## [Ge(OH)6]²⁻(aq) + C6H6O3(aq) ⇌ [Ge(C6H5O3)(OH)5]²⁻(aq) + H2O, ligand, in any protonation state: maltolate
PBE0-D3(BJ)/SMD//B3LYP-D4 with 12 explicit outer waters results
remark: not checked against measurements, and ωB97M-V/SMD's mean absolute error on binding constants is 2.5 log units
decimal logarithm of the equilibrium constant K at 25 °C: 3.8

## [Ge(C2H4NO2)(OH)5]²⁻(aq) + C2H5NO2(aq) ⇌ [Ge(C2H4NO2)2(OH)4]²⁻(aq) + H2O, ligand, in any protonation state: glycinate
r2SCAN-D4/SMD//B3LYP-D4 with 12 explicit outer waters results
remark: not checked against measurements, and ωB97M-V/SMD's mean absolute error on binding constants is 2.5 log units
decimal logarithm of the equilibrium constant K at 25 °C: -3.8

## the aqueous equilibrium [Zr(C5H7O2)(OH)(H2O)4]²⁺ + C5H8O2 ⇌ [Zr(C5H7O2)2(H2O)4]²⁺ + H2O, ligand, in any protonation state: acetylacetonate
LC-ωPBE-D3(BJ)/SMD//B3LYP-D4 with no outer waters results
remark: not checked against measurements, and ωB97M-V/SMD's mean absolute error on binding constants is 9.3 log units
decimal logarithm of the equilibrium constant K at 25 °C: 3.9

## the aqueous equilibrium [Ti(OH)4(H2O)2] + C6H15NO3 ⇌ [Ti(C6H13NO3)(OH)2] + 4 H2O, ligand, in any protonation state: triethanolamine
r2SCAN-D4/SMD//B3LYP-D4 with no outer waters results
remark: not checked against measurements, and ωB97M-V/SMD's mean absolute error on binding constants is 9.3 log units
decimal logarithm of the equilibrium constant K at 25 °C: 14.0

## complexation reaction [Pt(OH)4(H2O)2] + C3H4N2 ⇌ [Pt(C3H4N2)(OH)4(H2O)] + H2O in aqueous medium, ligand, in any protonation state: pyrazole
PBE0-D3(BJ)/SMD//B3LYP-D4 with no outer waters results
remark: not checked against measurements, and ωB97M-V/SMD's mean absolute error on binding constants is 9.3 log units
decimal logarithm of the equilibrium constant K at 25 °C: 10.5

## reaction of [TaO(C2H4NO2)(OH)3]⁻ with C2H5NO2 in water to give [TaO(C2H4NO2)2(OH)2]⁻ and H2O, ligand, in any protonation state: glycinate
PBE0-D3(BJ)/SMD//B3LYP-D4 with no outer waters results
remark: not checked against measurements, and ωB97M-V/SMD's mean absolute error on binding constants is 9.3 log units
decimal logarithm of the equilibrium constant K at 25 °C: -1.0

## reaction [Ge(OH)5]⁻(aq) + C3H6O3(aq) ⇌ [Ge(C3H4O3)(OH)3]⁻(aq) + 2 H2O, ligand, in any protonation state: L-lactate
ωB97M-V/SMD//B3LYP-D4 with 12 explicit outer waters plus a DLPNO-CCSD(T) correction found without them results
remark: not checked against measurements, and ωB97M-V/SMD's mean absolute error on binding constants is 2.5 log units
decimal logarithm of the equilibrium constant K at 25 °C: 9.5

## reaction [WO2(C6H4O2)(OH)(H2O)]⁻(aq) + C6H6O2(aq) ⇌ [WO(C6H4O2)2(OH)]⁻(aq) + 2 H2O, ligand, in any protonation state: catecholate
r2SCAN-D4/SMD//B3LYP-D4 with no outer waters results
remark: not checked against measurements, and ωB97M-V/SMD's mean absolute error on binding constants is 9.3 log units
decimal logarithm of the equilibrium constant K at 25 °C: 3.4